Calculated properties

| Crystal | Symmetry | Functional | Shear modulus [GPa] | Young's modulus [GPa] |
|---|---|---|---|---|
| Cs3O(PF6) | P4/mbm, no. 127 | r2SCAN+rVV10 | 12 | 31 |
| Nb4P2N3 | P-3m1, no. 164 | r2SCAN meta-GGA | 137 | 348 |
| Co2MoN3 | Imm2 | r2SCAN meta-GGA | 49 | 133 |
| BiSb | R3m, no. 160 | r2SCAN+D4 | 21 | 53 |
| Sr3B2N4 | Pm-3m | r2SCAN meta-GGA | 38 | 97 |
| LuNiAs | Pnma, no. 62 | r2SCAN meta-GGA | 61 | 159 |
| GaHfO3 | P-31m, no. 162 | r2SCAN meta-GGA | 50 | 131 |
| Mg8MoCd8Sn15As31Se | P1 | r2SCAN+rVV10 | 24 | 63 |
| Pd2CuAl3 | P-3m1, no. 164 | r2SCAN meta-GGA | 60 | 161 |
| SrAgAs | F-43m, no. 216 | DFT (PBEsol) | 11 | 32 |
| Ag8BeAl7O16 | R-3m, no. 166 | r2SCAN meta-GGA | 61 | 165 |
| CaNd2Os3Si9 | Fmm2, no. 42 | r2SCAN meta-GGA | 58 | 151 |
| Tl5Cu4Sc10Se4S16 | P2/m, no. 10 | r2SCAN+rVV10 | 30 | 76 |
| Pd3Ge2 | Pnma, no. 62 | r2SCAN meta-GGA | 50 | 136 |
| Ho5Tm3Ir2Al2 | F-43m | r2SCAN meta-GGA | 34 | 89 |
| Ca2MgIr2 | Immm, no. 71 | r2SCAN meta-GGA | 33 | 87 |
| CaZrTeO6 | P312, no. 149 | r2SCAN meta-GGA | 50 | 129 |
| RbScTe2O8 | P2/c, no. 13 | r2SCAN+rVV10 | 40 | 103 |
| NbNi2Te2 | Pnma, no. 62 | r2SCAN+rVV10 | 27 | 70 |
| La3DyNi4 | P3m1 | r2SCAN meta-GGA | 10 | 28 |
| Na2MoO3 | P-1 | r2SCAN+U | 60 | 150 |
| Sr2CoNbO6 | Fm-3m, no. 225 | r2SCAN+U | 117 | 290 |
| Rh2ZnAl | Fm-3m | r2SCAN meta-GGA | 106 | 272 |
| PbSnTe2 | R-3m | r2SCAN+rVV10 | 30 | 73 |